First-principles data

crystal, space group, case, theory, result
Fe6ZnGe, P4/mmm, "+1.6% biaxial strain in the (001) plane, other dimensions held", OFR2, average DOS within approximately ±0.2 eV of the Fermi level 0.438 states/eV per atom; DOS spin polarization near E_F -52.72 %; maximum local spin moment 2.545 μ_B
AlNb₂Ti, "P4₂/mmc, no. 131", -, HSEsol, average DOS within approximately ±0.2 eV of the Fermi level 0.869 states/eV per atom
SnNiPd₂, "Fm-3m, no. 225", -, PBEsol, average DOS within approximately ±0.2 eV of the Fermi level 0.571 states/eV per atom; mean Fermi velocity ⟨v_F⟩ 6.020 10⁵ m/s
Zr4Au, I4/mmm, -, SG4, average DOS within approximately ±0.2 eV of the Fermi level 0.858 states/eV per atom